Simulation summary

1. rock-salt SnTe (Fm-3m): the RPA on formation and cohesion (on PBEsol's orbitals) E<sub>coh</sub> (RPA) 2.91 eV per atom; vs lab value: cohesive energy 568 kJ/mol (heats of formation)
2. C14 ZrAl2 (P63/mmc): the RPA on formation and cohesion (on PBEsol's orbitals) E<sub>coh</sub> (RPA) 4.70 eV per atom
3. CaBe2As2 (P-3m1): the RPA on formation and cohesion (on PBEsol's orbitals) E<sub>coh</sub> (RPA) 3.44 eV per atom
4. L12 Pd<sub>3</sub>Ti: the RPA on formation and cohesion (on PBEsol's orbitals) E<sub>coh</sub> (RPA) 4.43 eV per atom